Formula, Space group, Case, Theory, Remark, Result
orthorhombic B₂MoNb, Amm2, -, MACE-MPA-0 (machine-learned potential), -, wavenumber of the lowest-lying optical phonon at the Brillouin zone centre (negative if imaginary) 201.3 cm^-1
In3Ga4Sb4As3, R3m, -, SevenNet-l3i5 (machine-learned potential), -, wavenumber of the lowest-lying optical phonon at the Brillouin zone centre (negative if imaginary) 19.87 cm^-1
tetragonal Fe₂Mg₄Rh₈TiZr, I4/mmm, -, PET-OMat-S (machine-learned potential), -, wavenumber of the lowest-lying optical phonon at the Brillouin zone centre (negative if imaginary) 113.7 cm^-1
orthorhombic AlCuTa, Imma, -, EAM (force field), doubtful: it relaxed to a cell whose proportions differ from the given one's by over 8%, wavenumber of the lowest-lying optical phonon at the Brillouin zone centre (negative if imaginary) -51.42 cm^-1
tetragonal CuF₆Sn, I4/m, -, SevenNet-l3i5 (machine-learned potential), -, wavenumber of the lowest-lying optical phonon at the Brillouin zone centre (negative if imaginary) -42.52 cm^-1
hexagonal Ga₃Pd₂, P6₃/mmc, -, DFT-HSE06, -, wavenumber of the lowest-lying optical phonon at the Brillouin zone centre (negative if imaginary) 65.33 cm^-1
orthorhombic Ge₃La₂PdRh₂, Amm2, -, PET-MAD-S 1.6 (machine-learned potential), -, wavenumber of the lowest-lying optical phonon at the Brillouin zone centre (negative if imaginary) 68.26 cm^-1
Ca5PdAg4, P4/mmm, -, PET-OMAD-S (machine-learned potential), -, wavenumber of the lowest-lying optical phonon at the Brillouin zone centre (negative if imaginary) 39.17 cm^-1
MgSnO3, R32, -, DFT-PBEsol, -, wavenumber of the lowest-lying optical phonon at the Brillouin zone centre (negative if imaginary) 193.9 cm^-1; ⟨ε_∞⟩ 3.982; directionally averaged long-wavelength refractive index 1.996; refractive index difference n_e − n_o 0.014
monoclinic Ca₂N₂Sn, C2/m, -, DFT-PBEsol, -, wavenumber of the lowest-lying optical phonon at the Brillouin zone centre (negative if imaginary) -94.83 cm^-1
hexagonal ReSTe, P6₃mc, -, rev-vdW-DF2, -, wavenumber of the lowest-lying optical phonon at the Brillouin zone centre (negative if imaginary) 20.35 cm^-1
tetragonal AgHfTa, P4/nmm, -, DFT-PBEsol, -, wavenumber of the lowest-lying optical phonon at the Brillouin zone centre (negative if imaginary) 75.53 cm^-1
Al2STe2, Imm2, -, PET-OMat-S (machine-learned potential), -, wavenumber of the lowest-lying optical phonon at the Brillouin zone centre (negative if imaginary) 72.59 cm^-1
CO2, Pnma, at 4 GPa, r2SCAN+D3(BJ), doubtful: two programs disagree under rVV10, wavenumber of the lowest-lying optical phonon at the Brillouin zone centre (negative if imaginary) 65.31 cm^-1
hexagonal GeNiTi, P6̄m2, -, DFT-PBEsol, -, wavenumber of the lowest-lying optical phonon at the Brillouin zone centre (negative if imaginary) 117.0 cm^-1
hexagonal Cd₂CoSn, P6₃/mmc, -, SevenNet-l3i5 (machine-learned potential), -, wavenumber of the lowest-lying optical phonon at the Brillouin zone centre (negative if imaginary) 40.81 cm^-1